compound, space group, method, result
K₂Mn(SO₄)F₃, Pbcn, r2SCAN+U shifted to the HSE06 gap, refractive index for 589 nm light polarised parallel to the a-axis 1.57; index of refraction along b at a wavelength of 589 nm 1.58; index of refraction for c-polarized light (589 nm) 1.53
Cd5Te4S, R3m, r2SCAN+rVV10 shifted to the HSE06 gap, ordinary index n_o at 589 nm (E ⊥ c) 2.84; index of refraction for c-polarized light (589 nm) 2.85
TlPbCeBr₆, P3̄1c, r2SCAN+U shifted to the HSE06 gap, ordinary index n_o at 589 nm (E ⊥ c) 1.85; index of refraction for c-polarized light (589 nm) 1.82
C₁₉H₁₆ClNO₃, P2₁, r2SCAN+rVV10 shifted to the HSE06 gap, n at 589 nm along the indicatrix axis 37° from the crystallographic c axis 1.78; RI at 589 nm (vibration direction 13° from a) 1.92; index of refraction along b at a wavelength of 589 nm 1.99
Sr₂Ca₂SbAsO, I4mm, r2SCAN+rVV10 shifted to the HSE06 gap, ordinary index n_o at 589 nm (E ⊥ c) 2.99; index of refraction for c-polarized light (589 nm) 2.96
Cs₂B₂S₃O₁₃, P2₁/c, r2SCAN shifted to the HSE06 gap, index of refraction along b at a wavelength of 589 nm 1.56; RI at 589 nm (vibration direction 25° from a) 1.57; n at 589 nm along the indicatrix axis 40° from the crystallographic c axis 1.58
GaSiSe₃, C2/m, r2SCAN+rVV10 shifted to the HSE06 gap, RI at 589 nm (vibration direction 18° from a) 2.74; n at 589 nm along the indicatrix axis 27° from the crystallographic c axis 2.97; index of refraction along b at a wavelength of 589 nm 2.99
Ra₂La₂MnW₂O₁₂, R3̄m, r2SCAN+U shifted to the HSE06 gap, ordinary index n_o at 589 nm (E ⊥ c) 2.32; index of refraction for c-polarized light (589 nm) 2.21